Calculated properties

| crystal | system | theory | remark | result |
|---|---|---|---|---|
| 4H-SiC(0001) with 1 ML of OH (one atop each surface Si) | reaction O-H* + Ru(PhEt)(Et-chd) → O-Ru(PhEt)(Et-chd·H)* (Ru(PhEt)(Et-chd) = (1-ethyl-1,4-cyclohexadiene)(ethylbenzene)ruthenium), cell footprint 0.98 nm² | optB88-vdW//r²SCAN+rVV10 | not checked against measurements; on the hexagonally stacked one of this polytype's two terraces | reaction energy (from the separated reactants to the adsorbed products) 0.09 eV |
| clean cobalt (0001) versus OH-terminated amorphous SiO₂ (4.1 OH/nm²) | initial uptake of tetraisopropoxohafnium with no inhibitor, p_precursor = 10 Pa | transition-state theory on optB88-vdW//r²SCAN+rVV10 (no better than guessing on published processes) | r2SCAN+rVV10 missed its lab check on sticking probabilities; first steps on ideal surfaces, not a film's selectivity; one patch of a glass that a learned potential made; the slab has a lower form; this approach missed its lab check on selectivity; uptake on Co(0001) may be too high | log10 of the uptake rate on Co(0001) over that on SiO2 (150 °C) 0.0; log10 of the uptake rate on Co(0001) over that on SiO2 (250 °C) 0.0; log10 of the uptake rate on Co(0001) over that on SiO2 (350 °C) 0.0 |
| Mo(110), with half a layer of O in threefold hollows (2×1) | reaction Ru(tmm)(CO)3 → RuC6H6O2* + CO* (Ru(tmm)(CO)3 = tricarbonyl(trimethylenemethane)ruthenium) at a full inhibitor layer of butanethiol (bound by BuSH → C4H9S* + ½ H2; 5.0 per nm²), 1.82 nm² cell | rev-vdW-DF2//r²SCAN+rVV10 | not checked against measurements; a structure isn't fully relaxed; from a constrained structure, not a true saddle | transition-state energy (relative to the separated reactants) 3.56 eV; activation barrier (from the adsorbed state) 4.04 eV; shift of the transition-state energy by the inhibitor (inhibited less uninhibited surface, each at its best site) 3.78 eV |
| a-WO₃ surface (4.1 OH nm⁻²) representing the native oxide of tungsten | reaction C5H13O2Si* + H2O → C5H14O3Si + H* at a full inhibitor layer of trimethoxy(propyl)silane (bound by Si(nPr)(OMe)3 + H* → SiC5H13O2* + CH4O; 2.0 per nm²), in-plane cell area 1.46 nm², pressure of the gas 10 Pa | transition-state theory on ωB97M-V//r²SCAN+rVV10 | r2SCAN+rVV10 missed its lab check on layers' densities and losses; one patch of a glass that a learned potential made | Arrhenius activation energy of the reaction from the adsorbed state (250 °C) 0.94 eV; log10 of the rate constant of the reaction from the adsorbed state in s⁻¹ (250 °C) 1.5; log10 of the reverse rate constant in s⁻¹ (250 °C) 3.2; Arrhenius activation energy of desorption of the gaseous product (250 °C) 1.12 eV; log10 of the rate constant of desorption of the gaseous product in s⁻¹ (250 °C) 8.7; log10 of the reaction probability per collision (250 °C) -11.4 |
| clean tungsten (110) surface | reaction C7H18NSi* + H2O → SiMe3(NEt2) + OH* at a full inhibitor layer of (diethylamino)trimethylsilane (bound by SiMe3(NEt2) → SiC7H18N* + ½ H2; 2.0 per nm²), in-plane cell area 1.48 nm², pressure of the gas 10 Pa | transition-state theory on rev-vdW-DF2//r²SCAN+rVV10 | r2SCAN+rVV10 missed its lab check on layers' densities and losses | Arrhenius activation energy of the reaction from the adsorbed state (250 °C) 0.95 eV; log10 of the rate constant of the reaction from the adsorbed state in s⁻¹ (250 °C) 3.9; log10 of the reverse rate constant in s⁻¹ (250 °C) -4.4; Arrhenius activation energy of desorption of the gaseous product (250 °C) 0.66 eV; log10 of the rate constant of desorption of the gaseous product in s⁻¹ (250 °C) 11.7; log10 of the reaction probability per collision (250 °C) -10.6 |
| bare Ru(0001) | reaction [C2H3O2]* + Ru(acac)2(CO)2 → [C2H3O2]Ru(acac)2(CO)* + CO (Ru(acac)2(CO)2 = bis(acetylacetonato)dicarbonylruthenium) at a full inhibitor layer of acetic acid (bound by AcOH → C2H3O2* + ½ H2; 7.6 per nm²), 1.57 nm² cell | r²SCAN+rVV10 | not checked against measurements | reaction energy (from the separated reactants to the adsorbed products) 1.16 eV; reaction energy (from the separated reactants to the separated products) 1.42 eV |
| distorted bare cubic TaN(100) surface | inhibitor layer of bis(dimethylamino)dimethylsilane (bound by SiMe2(NMe2)2 → SiC4H12N* + C2H6N*), cell footprint 1.54 nm² | r²SCAN+rVV10 | this method missed its lab check on layers' densities and losses; its electronic state is in doubt | saturation coverage (until sites run out or further molecules gain over 0.7 eV less than the first) 1.3 molecules per nm² |
| amorphous HfO₂ surface with an OH density of 6.7 nm⁻² | reaction O-H* + HfCp(OMe)3 → O-Hf(OMe)3* + CpH (HfCp(OMe)3 = (cyclopentadienyl)trimethoxohafnium) at a full inhibitor layer of (dimethylamino)trimethylsilane (bound by SiMe3(NMe2) + H* → SiC3H9* + C2H7N; 2.5 per nm²), less one molecule per cell,, in-plane cell area 1.19 nm², pressure of the gas 10 Pa | transition-state theory on rev-vdW-DF2//r²SCAN+rVV10 | not checked against measurements; one patch of a glass that a learned potential made; with estimated vibrations | log10 of the net rate per site in s⁻¹, ignoring competing reactions (150 °C) -4.2; log10 of the net rate per site in s⁻¹, ignoring competing reactions (250 °C) -4.8; log10 of the net rate per site in s⁻¹, ignoring competing reactions (350 °C) -5.2 |
| SiOCH model surface of methylated a-SiO₂ (2.8 Si-CH₃/nm², 1.4 OH/nm²) | reaction O-H* + Co(iPr-amd)2 → O-Co(iPr-amd)* + HiPr-amd (Co(iPr-amd)2 = bis(N,N'-diisopropylacetamidinato)cobalt), in-plane cell area 1.45 nm², pressure of the gas 10 Pa | transition-state theory on HSE06-D3(BJ)//r²SCAN+rVV10 | r2SCAN+rVV10 missed its lab check on sticking probabilities; one patch of a glass that a learned potential made; the slab may have a lower form | Arrhenius activation energy of the reaction from the adsorbed state (250 °C) 0.15 eV; log10 of the rate constant of the reaction from the adsorbed state in s⁻¹ (250 °C) 10.3; log10 of the reverse rate constant in s⁻¹ (250 °C) 6.8; log10 of the reaction probability per collision (250 °C) -0.1 |
| amorphous TiO2 with 4.1 OH per nm² | reaction Ru(acac)2(CO)2 → RuC12H14O6* (in which its C bonds to the surface's O; Ru(acac)2(CO)2 = bis(acetylacetonato)dicarbonylruthenium), 1.46 nm² cell | r²SCAN+rVV10 | this method missed its lab check on barriers; a lower, reacted state exists; one patch of a glass that a learned potential made | activation barrier (from the adsorbed state) 1.13 eV |
| wurtzite CoO(0001) with 5.7 bridging OH per nm² (a model of native cobalt oxide) | reaction Ru(tmm)(CO)3 → Ru(tmm)(CO)2* + CO (Ru(tmm)(CO)3 = tricarbonyl(trimethylenemethane)ruthenium) at a full inhibitor layer of butylphosphonic acid (bound by BuPO3H2 → PC4H10O3* + H*; 2.8 per nm²), cell footprint 1.40 nm² | HSE06-D3(BJ)//r²SCAN+rVV10 | not checked against measurements; a product has no bond to the surface, and might desorb | reaction energy (from the separated reactants to the adsorbed products) 1.54 eV; reaction energy (from the separated reactants to the separated products) 1.77 eV |
| bare TiN(100) | bis(acetylacetonato)dioxomolybdenum adsorbed on a full inhibitor layer of aniline (bound by aniline → C6H6N* + ½ H2; 4.5 per nm²), 1.78 nm² cell | optB88-vdW//r²SCAN+rVV10 | not checked against measurements; its electronic state is in doubt | molecular adsorption energy (negative if bound) -0.86 eV |
| amorphous Si3N4 with 4.3 NH2 and 4.3 NH per nm² | reaction N-[C6H12BO2]* + Ru(EtCp)2 → N-Ru(EtCp)* + [C6H12BO2]EtCp (Ru(EtCp)2 = bis(ethylcyclopentadienyl)ruthenium) at a full inhibitor layer of pinacolborane (bound by HBpin + H* → BC6H12O2* + H2; 1.7 per nm²), less one molecule per cell,, 1.16 nm² cell | rev-vdW-DF2//r²SCAN+rVV10 | not checked against measurements; from a constrained structure, not a true saddle; its edge-sharing tetrahedra may be unusually reactive; one patch of a glass that a learned potential made; the slab has a lower form | transition-state energy (relative to the separated reactants) 5.01 eV; activation barrier (from the adsorbed state) 6.06 eV |
| Si₀.₅Ge₀.₅(100) surface with each dimer's Si bearing OH and its Ge bearing H, on alternate sides of the dimer row | reaction MoOCl4 → MoOCl3* + Cl* (opening one of the surface's Si-Ge bonds), in-plane cell area 1.22 nm², pressure of the gas 10 Pa | transition-state theory on r²SCAN+rVV10 | this method missed its lab check on sticking probabilities; a lower path may exist; an electron probably moves on adsorption; one random arrangement of the alloy; the saddle covers only part of the step; the saddle may be that of another motion; with estimated vibrations | log10 of the prefactor of the reaction from the adsorbed state in s⁻¹ (250 °C) 12.1; log10 of the rate constant of the reaction from the adsorbed state in s⁻¹ (250 °C) 0.0 |
| disordered RuO2 layer on Ru(0001), with 3.8 OH per nm² (a model of ruthenium's native oxide) | reaction O-[C3H9Si]* + Ru(EtCp)2 → O-Ru(EtCp)* + [C3H9Si]EtCp (Ru(EtCp)2 = bis(ethylcyclopentadienyl)ruthenium) at a full inhibitor layer of (dimethylamino)trimethylsilane (bound by SiMe3(NMe2) + H* → SiC3H9* + C2H7N; 2.5 per nm²), 1.57 nm² cell, gas at 10 Pa | transition-state theory on r²SCAN+rVV10 | not checked against measurements; from a constrained structure, not a true saddle; one patch of a glass that a learned potential made; with estimated vibrations | log10 of the prefactor of the reaction from the adsorbed state in s⁻¹ (250 °C) 13.5; log10 of the rate constant of the reaction from the adsorbed state in s⁻¹ (250 °C) -28.1 |
| hydroxylated monoclinic ZrO2(-111), with 4.5 bridging OH per nm², carrying the product of Ru(chd)(CO)3 → Ru(chd)(CO)2* + CO | reaction Ru(chd)(CO)2* + H2 → RuH(CO)2(chd·H)*, 1.33 nm² cell | HSE06-D3(BJ)//r²SCAN+rVV10 | not checked against measurements; other bonds change too; the reference surface relaxed to a lower form; the saddle may be that of another motion | transition-state energy (relative to the separated reactants) 0.73 eV |
| Si(100)-(2×1), with one NH2 and one H on each dimer, and every NH2 on the same side of the row | MoO2Cl2 adsorbed, 1.18 nm² cell, gas at 10 Pa | transition-state theory on ωB97M-V//r²SCAN+rVV10 | not checked against measurements | log10 of the equilibrium fractional coverage by the intact molecule, ignoring reactions (250 °C) -3.5 |
| model native oxide of Mo: a-MoO₃, 4.1 OH nm⁻² | reaction [C4H9O3P]H* + Ru(EtCp)2 → [C4H9O3P]Ru(EtCp)* + EtCpH (Ru(EtCp)2 = bis(ethylcyclopentadienyl)ruthenium) at a full inhibitor layer of butylphosphonic acid (bound by BuPO3H2 + OH* → PC4H10O3* + H2O; 3.4 per nm²), cell footprint 1.46 nm² | r²SCAN+rVV10 | its electronic state is in doubt; may be too low, as electrons probably enter the slab's coarsely sampled conduction band; one patch of a glass that a learned potential made | Bader charge of the reacting H atom at the transition state 0.46 e; Bader charge of the reacting Ru atom at the transition state 0.85 e; Bader charge of the reacting C atom at the transition state -0.18 e |
| bare Cu(100) | MoCl5 adsorbed on a full inhibitor layer of (dimethylamino)trimethylsilane (bound by SiMe3(NMe2) → SiC5H14N* + ½ H2; 2.0 per nm²), less one molecule per cell,, 1.01 nm² cell | optB88-vdW//r²SCAN+rVV10 | not checked against measurements | molecular adsorption energy (negative if bound) -3.61 eV |
| bare Pt(111) | reaction Ru(tmm)(CO)3 → C7H5O3Ru* + H* (by C-H scission; Ru(tmm)(CO)3 = tricarbonyl(trimethylenemethane)ruthenium) at a full inhibitor layer of 3-hexyne (bound by hexyne → C6H9* + ½ H2; 3.0 per nm²), 1.67 nm² cell, gas at 10 Pa | transition-state theory on optB88-vdW//r²SCAN+rVV10 | not checked against measurements; an unconfirmed saddle; assumes that the H is carried off; with estimated vibrations | log10 of the net rate per site in s⁻¹, ignoring competing reactions (150 °C) -27.6; log10 of the net rate per site in s⁻¹, ignoring competing reactions (250 °C) -22.7; log10 of the net rate per site in s⁻¹, ignoring competing reactions (350 °C) -19.4 |
| amorphous Al₂O₃ surface with an OH density of 7.2 nm⁻² | reaction O-[C3H9Si]* + InMe3 → O-InMe2* + [C3H9Si]Me (InMe3 = trimethylindium) at a full inhibitor layer of (dimethylamino)trimethylsilane (bound by SiMe3(NMe2) + H* → SiC3H9* + C2H7N; 2.7 per nm²), less one molecule per cell,, in-plane cell area 1.11 nm², pressure of the gas 10 Pa | transition-state theory on r²SCAN+rVV10 | not checked against measurements; one patch of a glass that a learned potential made; the slab has a lower form; with estimated vibrations | log10 of the net rate per site in s⁻¹, ignoring competing reactions (150 °C) -28.4; log10 of the net rate per site in s⁻¹, ignoring competing reactions (250 °C) -23.4; log10 of the net rate per site in s⁻¹, ignoring competing reactions (350 °C) -20.0 |
| GaN(0001), with OH on three in four of the top Ga atoms and H2O on the rest | reaction Ru(tmm)(CO)3 → Ru(tmm)(CO)2* + CO (Ru(tmm)(CO)3 = tricarbonyl(trimethylenemethane)ruthenium), 1.05 nm² cell | r²SCAN+rVV10 | the polar slab has an unscreened field; the slab has a lower form | length of the new Ru-O bond in the product 2.32 Å |
| Cu₂O(100) with 5.6 bridging OH/nm² standing in for copper's native oxide, carrying the product of the reaction O-H* + MoOCl₄ → O-MoOCl₃* + HCl | reaction MoOCl3* + H2 → MoHOCl2* + HCl, cell footprint 1.43 nm² | r²SCAN+rVV10 | the precursor's own reaction is doubtful | H-Cl distance at the transition state (a bond that the reaction forms) 1.44 Å; Mo-H distance at the transition state (a bond that the reaction forms) 1.79 Å; H-H distance at the transition state (a bond that the reaction breaks) 1.15 Å; Mo-Cl distance at the transition state (a bond that the reaction breaks) 3.36 Å; lower bound on the transition state's imaginary frequency 47 cm-1; zero-point correction to the transition-state energy (relative to the separated reactants) 0.08 eV |
| bare Co(0001) | tetrakis(dimethylamido)hafnium adsorbed on a full inhibitor layer of butanal (bound by butanal → C4H7O* + ½ H2; 6.1 per nm²), 1.47 nm² cell | transition-state theory on optB88-vdW//r²SCAN+rVV10 | not checked against measurements; with estimated vibrations | log10 of the rate constant of molecular desorption in s⁻¹ (150 °C) 11.2; log10 of the rate constant of molecular desorption in s⁻¹ (250 °C) 12.7 |